According to PET-OMat-S (machine-learned potential), Co3MgCa4S8 in Fmm2 has a volume per atom of 19 Å³ per atom.

According to PET-OMat-S (machine-learned potential), Sb substituting for Sn (site 3 of 4) in SnGeTe2 in Cm (1 in 12) has a substitutional energy of 0.7 eV.